Computed values

- Ti3Hf (space group Imm2, orthorhombic), -1.2% [100] uniaxial strain: DFT-PBEsol maximum first-shell bond length around titanium 3.009 angstrom, mean strain normal to the load axis 0.394 %
- Al2TiHf3C2 (space group P3m1, trigonal): PET-MAD-S 1.6 (machine-learned potential) B0 132 GPa
- Ge5S2Se3 (space group C2/m, monoclinic): DFT-PBE mean atomic volume 21.5 Å^3/atom
- α-BeO, +3% [11-20] uniaxial strain, lateral dimensions fixed: DFT-r2SCAN calculated band-gap energy 8.03 eV; vs experiment: unstrained BeO (P63mc): band gap 10.4 eV
- KBa2V2O7 (space group I4mm): PBE+U net magnetization 0.08 Bohr magnetons per atom
- VInLi2 (space group P6_3/mmc, hexagonal), under 2 GPa pressure: DFT-PBEsol calculated band-gap energy 0.00 eV
- AlGa3O6 (space group Cm, monoclinic), -2% [010] uniaxial strain: DFT-PBEsol directionally averaged hole effective mass (harmonic mean) 3.008 m0, total energy per atom referenced to zero strain 3.872 meV atom⁻¹, σ (uniaxial, tension positive) -6.062 GPa
- CdGePb2O4 (space group I4mm, tetragonal): rVV10 mean atomic volume 18.5 Å^3/atom